methyl-functionalized amorphous SiO₂ (model of SiOCH) with 2.8 Si-CH₃/nm² and 1.4 OH/nm², reaction O-H* + SiH2(NEt2)2 → O-SiH2(NEt2)* + HNEt2 (SiH2(NEt2)2 = bis(diethylamino)silane) at a full inhibitor layer of (dimethylamino)trimethylsilane (bound by SiMe3(NMe2) + H* → SiC3H9* + C2H7N; 0.7 per nm²), A = 1.45 nm², P = 10 Pa by transition-state theory on r2SCAN+rVV10 (remark: not checked against measurements; a higher saddle may lie on the way; an unconfirmed saddle; one patch of a glass that a learned potential made; the by-product is still bonded; the slab may have a lower form; with estimated vibrations) -> log10 of the site-normalized net reaction rate in s⁻¹ at 150 °C, with competing channels neglected -8.5, log10 of the site-normalized net reaction rate in s⁻¹ at 250 °C, with competing channels neglected -7.6, log10 of the site-normalized net reaction rate in s⁻¹ at 350 °C, with competing channels neglected -6.9